DFT results

1. tetragonal zirconium tantalum germanide Zr2TaGe2 (space group P4/mbm), neutral Ta vacancy, 40-atom supercell, referenced to the pure elements: DFT-PBEsol formation energy 2.53 eV
2. TiPd6Bi (space group P4/mmm), neutral Bi vacancy, 32-atom cell, from the pure elements: r2SCAN+D3(BJ)-ATM formation energy 1.44 eV
3. TiV2Co9 (space group P4/mmm), neutral Co vacancy (site 1 of 4), 48-atom cell, from the pure elements: SevenNet-0 (machine-learned potential) formation energy 1.30 eV
4. orthorhombic NiSiTi, neutral antisite Si on the Ni sublattice, 24-atom supercell, referenced to the pure elements: r2SCAN+rVV10 formation energy 1.28 eV
5. tetragonal CrPd4Au4 intermetallic (space group I4/mmm), neutral B at an interstitial site, 27-atom supercell, referenced to the pure elements: DFT-PBEsol (remark: not the ground state; doubtful) formation energy -0.29 eV
6. tetragonal CaMg5Y4 intermetallic (space group P4/mmm), neutral Y vacancy (8-fold site), 40-atom supercell, referenced to the pure elements: DFT-r2SCAN formation energy 2.00 eV
7. orthorhombic Pd3CuZn intermetallic (space group Cmcm), neutral Pd vacancy (site 2 of 3), 30-atom supercell, referenced to the pure elements: SevenNet-l3i5 (machine-learned potential) formation energy 1.47 eV
8. cubic Mg2RhAu intermetallic (space group Fm-3m), neutral Au vacancy, 32-atom supercell, referenced to the pure elements: DFT-PBEsol formation energy 1.50 eV
9. monoclinic As5In6Sb (space group C2), neutral antisite In on the As sublattice (site 4 of 5), 36-atom supercell, referenced to the pure elements: SevenNet-l3i5 (machine-learned potential) formation energy 1.37 eV
10. Hf3ZrRu4 (space group Pmmm), neutral Ru vacancy (next to 6 Hf and 2 Zr), 32-atom cell, from the pure elements: DFT-r2SCAN formation energy 2.45 eV
11. Ca2CoTeO6 (space group P21/c), neutral O vacancy (site 3 of 3), 40-atom cell, from the pure elements: r2SCAN+rVV10 (remark: doubtful: the cell isn't fully relaxed) formation energy 3.65 eV
12. hexagonal scandium rhodium arsenide ScRh6As4 (space group P-6m2), neutral Rh vacancy (4-fold site), 33-atom supercell, referenced to the pure elements: optPBE-vdW (remark: doubtful: it includes the strain energy of another functional's geometry) formation energy 0.28 eV